polar orthorhombic (Pca21) HfO2 with Ti on 6.25% of the cation sites ((001)-oriented film at +1% biaxial strain, single Hf30Ti2O64 special quasirandom structure) was studied in r²SCAN+rVV10, where its average Bader charge per O atom equals -1.35 e.